First-principles data

When Mo (Im-3m) is measured, the mean surface energy is 1.96 J/m² (solid-vapor, at the melting point). Within PW91, molybdenum (110) (Im-3m, #229) (film thickness 11.2 Å) (remark: doubtful: it includes the strain energy of another functional's geometry) is found to have a surface energy of 2.8 J/m2.

In the lab, Fe (Im-3m) shows a mean surface energy of 1.95 J/m². Within MACE-MPA-0 (machine-learned potential), bcc iron (111) (film thickness 4.8 Å) is found to have a surface energy of 2.7 J/m2.

Within LDA, the (100) surface of Al2Cu (C2/m) (15.9 Å film) (remark: doubtful: it includes the strain energy of another functional's geometry) is found to have a surface energy of 1.3 J/m2.

Within PBE, ZrMoTeO8 (P3m1) (remark: doubtful) is found to have a mean electron effective mass of 3.17 m_e.

A neutral Sn monovacancy in SnPt$_{2}$Se$_{6}$ (P-3m1, #164) (36-atom supercell, elemental reference states) was studied in SevenNet-l3i5 (machine-learned potential) (remark: doubtful: it includes the strain energy of another functional's geometry), where its formation energy equals 2.4 eV.

Within PBEsol, Li$_{3}$AlGa$_{2}$O$_{6}$ (C2/m, #12) is found to have a mean electron effective mass of 0.24 m_e.

Sn2Ge2Se2STe (Pm) was studied in rev-vdW-DF2, where its hole mass (harmonic mean over directions) equals 0.495 m_e and its energy of mixing from Sn2Ge2Se3Te and Sn2Ge2S3Te in the Pm structure equals 4.688 meV/atom.

Within revPBE, K$_{2}$PtSi$_{2}$ (11-20) (P-3m1, #164) (film thickness 5.7 Å) (remark: doubtful: it includes the strain energy of another functional's geometry) is found to have a surface energy of 0.1 J/m2.

Within PBEsol, Co on the Li site in lithium gallium selenide (P-4m2, #115) (sublattice concentration 1/8) is found to have a lattice constant a of 3.912 Å, a lattice constant c of 5.971 Å, a mean distance from the doped site to its 4 nearest neighbours of 2.358 Å and a change in volume per atom of -0.867 %.

Experiment gives Al2O3 (phase not stated) a mean surface energy of 0.905 J/m² (face). The (110) surface of θ-Al2O3 (C2/m) (11.4 Å film) was studied in PBE+D3(BJ) (remark: doubtful: it includes the strain energy of another functional's geometry), where its surface energy equals 2.4 J/m2.

A two-dimensional crystal of ordered HfSe$_{1.5}$S$_{1.5}$ (Pm, #6) (1L) was studied in PBE+D3(BJ), where its mean distance to the nearest neighbour equals 2.450 Å, its height between the outermost atoms equals 6.135 Å, its lattice constant a equals 3.647 Å and its lattice constant b equals 5.216 Å.

Within MACE-MPA-0 (machine-learned potential), S substituting for N in ZrNbN2 (P-6m2) (1 in 18) is found to have a substitution energy of 2.2 eV.

TaSbNbVO$_{10}$ (Pm, #6) was studied in revPBE, where its calculated band gap equals 1.3 eV.

In$_{2}$GaP$_{3}$ (100) (Imm2, #44) (film thickness 4.0 Å) was studied in PBEsol, where its surface energy equals 0.6 J/m2.

Within PBEsol, Mg substituting for In in Ga2InN3 (P3m1) (1 in 4) is found to have a lattice constant a of 3.257 Å, a lattice constant c of 8.135 Å, a mean distance from the doped site to its 4 nearest neighbours of 2.037 Å and a change in volume per atom of -1.948 %.

Within HSE06@PBE, a two-dimensional crystal of lead bromide (Pnma, #62) (number of layers: 3) is found to have an electron affinity of 4.0 eV.

LaErO$_{3}$ (P3m1, #156) was studied in r²SCAN, where its net magnetic moment equals 0.6 μB/atom.

ZrWN$_{2}$ (11-20) (P-6m2, #187) (film thickness 3.7 Å) was studied in PBE, where its work function equals 3.0 eV.

In substituting for Sn in SnGeO4 (Pmn21) (1 in 4) was studied in PBEsol, where its lattice constant a equals 3.072 Å, its lattice constant b equals 9.322 Å, its lattice constant c equals 4.591 Å, its mean distance from the doped site to its 6 nearest neighbours equals 2.118 Å and its change in volume per atom equals 1.533 %.

Within PBE, cubic palladium diselenide (010) (film thickness 9.4 Å) is found to have a density of states within about 0.2 eV of the Fermi level of 0.414 states/eV per atom.

NbFeZn$_{2}$ (110) (P4/mmm, #123) (film thickness 5.8 Å) was studied in PBEsol, where its surface energy equals 2.0 J/m2.

NiPd (P4mm) was studied in PBEsol (remark: doubtful: the average over energy may be far from the value at the Fermi level itself, and can even change the other way), where its spin polarisation near the Fermi level equals -54.65 %.

A neutral Si monovacancy (next to 3 Co and 6 Ti) in TiCoSi (P31m, #157) (27-atom supercell, elemental reference states) was studied in LDA (remark: doubtful: it includes the strain energy of another functional's geometry), where its formation energy equals 3.9 eV.

Within r²SCAN, Zr2Ta5C7 (C2/m) is found to have a density of states within about 0.4 eV of the Fermi level of 0.281 states/eV per atom.